{"formula": "BiSbSeTe2", "sg": "P21/m, No. 11", "case": "2D sheet, 2L", "xc": "PBE+D3(BJ)", "cleavage energy [J m-2]": 0.4}
{"formula": "TiSeTe", "sg": "R3m", "case": "sheet, 1 layer", "xc": "PBE+D3(BJ)", "formation energy [eV/atom]": -0.7}